carbon interstitial near the interface of nitrided SiO2 on polar 4H-SiC surfaces, 2.2 Å into the amorphous SiO2 from interface 2, the C face, (000-1), of 4H-SiC against nitrided SiO2, bonded to 1 O + 1 Si at charge +2, bonded to 1 O + 2 Si at charge -2 by HISS (remark: one site in one model; includes a wider rearrangement of the stack; its rebonding leaves an atom further out short of a bond; the defect moves or rebonds away from this site; not converged with the cell's size; the same calculation in HSE06 missed its lab check) → (0/-2) charge transition level above the VBM of 4H-SiC 3.64 eV